Task: estimate the r²SCAN-D4//ωB97X-D3(BJ) result for the gas-phase ion-pair formation e⁻ + Ru(acac)2(CO) → Ru(acac)(CO)⁺ + acac⁻ + e⁻ (acac: acetylacetonato) (remark: not checked against measurements).
Answer: thermochemical onset at 0 K 8.25 eV

Task: estimate the B2GP-PLYP-D3(BJ)//ωB97X-D3(BJ) result for the MoClBr$_{2}$ + Br⁻ channel of DEA to gaseous MoClBr$_{3}$ (remark: not checked against measurements).
Answer: thermochemical onset at 0 K -0.20 eV

Task: estimate the CCSD(T)//ωB97X-D3(BJ) result for the gas-phase ion-pair formation e⁻ + SnH(SiH3) → Sn(SiH3)⁺ + H⁻ + e⁻ (remark: not checked against measurements).
Answer: thermochemical onset at 0 K 8.97 eV

Task: estimate the r²SCAN-D4//ωB97X-D3(BJ) result for the gas-phase dissociative ionization e⁻ + Al(vinyl)3 → Al(vinyl)2⁺ + C2H3 + 2 e⁻ (remark: not checked against measurements).
Answer: thermochemical onset at 0 K 10.02 eV

Task: estimate the PBE0-D3(BJ)//ωB97X-D3(BJ) result for the gas-phase DEA pathway of Ir(CO)$_{2}$(NO) with Ir(CO)(NO)⁻ as the ionic fragment and CO as the neutral fragment (remark: not checked against measurements).
Answer: thermochemical onset at 0 K 0.19 eV

Task: estimate the ωB97M-V//ωB97X-D3(BJ) result for dissociative ionization of gaseous SiH$_{2}$(CO) by electron impact to give SiH$_{2}$ + CO⁺ + 2 e⁻ (remark: not checked against measurements).
Answer: thermochemical onset at 0 K 15.16 eV

Q: What does B2GP-PLYP-D3(BJ)//ωB97X-D3(BJ) give for the gas-phase dissociative electron attachment e⁻ + TiF4(C2H4) → TiF3(C2H4) + F⁻ (remark: not checked against measurements)?
A: The thermochemical onset at 0 K is 2.02 eV.

Task: estimate the B2GP-PLYP-D3(BJ)//ωB97X-D3(BJ) result for the gas-phase dissociative electron attachment e⁻ + CHF2CF2CHF2 → CHF2CF2CHF⁻ (as loosely held pieces) + F (parent molecule: 1,1,2,2,3,3-hexafluoropropane) (remark: not checked against measurements).
Answer: thermochemical onset at 0 K 2.31 eV

Task: estimate the ωB97M-V//ωB97X-D3(BJ) result for e + CFI$_{2}$ → I + CFI+ + 2e (dissociative ionization, gas phase) (remark: not checked against measurements).
Answer: thermochemical onset at 0 K 10.66 eV

Q: What does PBE0-D3(BJ)//ωB97X-D3(BJ) give for the gas-phase dissociative ionization e⁻ + NEtMe → CH3NCHCH3 + H⁺ + 2 e⁻ (parent molecule: ethylmethylaminyl radical) (remark: not checked against measurements)?
A: The thermochemical onset at 0 K is 14.98 eV.

Task: estimate the PBE0-D3(BJ)//ωB97X-D3(BJ) result for the gas-phase dissociative ionization e⁻ + ZrCl(OMe) → Zr(OMe) + Cl⁺ + 2 e⁻ (remark: not checked against measurements; a ground state's spin is unsure).
Answer: thermochemical onset at 0 K 18.29 eV

Task: estimate the ωB97M-V//ωB97X-D3(BJ) result for the gas-phase dissociative ionization e⁻ + GaH(NMe3) → GaH⁺ + NMe3 + 2 e⁻ (remark: not checked against measurements).
Answer: thermochemical onset at 0 K 9.02 eV

Q: What does ωB97M-V//ωB97X-D3(BJ) give for the gas-phase dissociative electron attachment e⁻ + GeH2(iBu) → GeH2 + iBu⁻ (remark: not checked against measurements)?
A: The thermochemical onset at 0 K is 1.93 eV.

Task: estimate the PBE0-D3(BJ)//ωB97X-D3(BJ) result for dissociative ionization of gaseous ReO$_{3}$(NH$_{2}$) by electron impact to give ReO$_{3}$ + NH$_{2}$⁺ + 2 e⁻ (remark: not checked against measurements).
Answer: thermochemical onset at 0 K 15.11 eV

Task: estimate the PBE0-D3(BJ)//ωB97X-D3(BJ) result for the reaction CHClI(g) + e⁻ → CClI⁺(g) + H⁻(g) + e⁻ (remark: not checked against measurements).
Answer: thermochemical onset at 0 K 11.71 eV

Task: estimate the ωB97M-V//ωB97X-D3(BJ) result for the reaction IrO(OH)$_{2}$(g) + e⁻ → Ir(OH)$_{2}$⁺(g) + O⁻(g) + e⁻ (remark: not checked against measurements; includes a large, rough spin-orbit shift).
Answer: thermochemical onset at 0 K 11.76 eV

Task: estimate the r²SCAN-D4//ωB97X-D3(BJ) result for the gas-phase dissociative ionization e⁻ + CF2=CFCH=CH2 → CH2CHCCF2 + F⁺ + 2 e⁻ (parent molecule: 1,1,2-trifluoro-1,3-butadiene).
Answer: thermochemical onset at 0 K 22.18 eV

Q: What does CCSD(T)//ωB97X-D3(BJ) give for electron-impact ion-pair formation from gas-phase Bi(SH)$_{2}$ yielding Bi(SH)⁺ and SH⁻ (remark: not checked against measurements)?
A: The thermochemical onset at 0 K is 7.40 eV.

Task: estimate the CCSD(T)//ωB97X-D3(BJ) result for the ionizing collision of an electron with a free InCl$_{2}$(OSiH$_{3}$) molecule producing InCl(OSiH$_{3}$) + Cl⁺ + 2e (remark: not checked against measurements).
Answer: thermochemical onset at 0 K 16.59 eV

Task: estimate the ωB97M-V//ωB97X-D3(BJ) result for the gas-phase dissociative ionization e⁻ + BMe2I → BMeI⁺ + CH3 + 2 e⁻ (remark: not checked against measurements).
Answer: thermochemical onset at 0 K 10.93 eV

Task: estimate the r²SCAN-D4//ωB97X-D3(BJ) result for the gas-phase dissociative ionization e⁻ + VMe2 → VMe⁺ + CH3 + 2 e⁻ (remark: not checked against measurements; a structure keeps a stray imaginary mode).
Answer: thermochemical onset at 0 K 9.24 eV

Task: estimate the r²SCAN-D4//ωB97X-D3(BJ) result for the SiClI + Br⁻ channel of DEA to gaseous SiClBrI (remark: not checked against measurements).
Answer: thermochemical onset at 0 K -0.80 eV

Q: What does ωB97M-V//ωB97X-D3(BJ) give for the gas-phase dissociative electron attachment e⁻ + MoCpH(CO)2 → MoCp(CO)2⁻ + H (remark: not checked against measurements; a ground state's spin is unsure)?
A: The thermochemical onset at 0 K is 1.27 eV.

Task: estimate the CCSD(T)//ωB97X-D3(BJ) result for the ionizing collision of an electron with a free SnF(NH$_{2}$)$_{2}$ molecule producing Sn(NH$_{2}$)$_{2}$ + F⁺ + 2e (remark: not checked against measurements).
Answer: thermochemical onset at 0 K 20.45 eV